Compound; Symmetry; System; Theory; E_strain [meV atom⁻¹]; Axial stress under uniaxial loading (tensile positive) [GPa]
monoclinic Ti2Sn3S10; No. 12; +2.25% uniaxial deformation along [010], cell otherwise fixed; rev-vdW-DF2; 4.388; 2.781